ordered PdNiGe0.75Si1.25 (Pm), cell parameters taken from Co4Ni4Ge3Si5 by r2SCAN meta-GGA -> density of states within about 0.4 eV of the Fermi energy 0.255 states/eV per atom